We ran r2SCAN+U on NaMnCrO₄ (Pnma) and found that its calculated band gap is 0.6 eV. When NaInSe₂ (R3̄m) is calculated with r2SCAN meta-GGA, the density is 5.10 g/cm³, the energy above competing phases is -45 meV/atom and the cohesive energy is 3.14 eV/atom.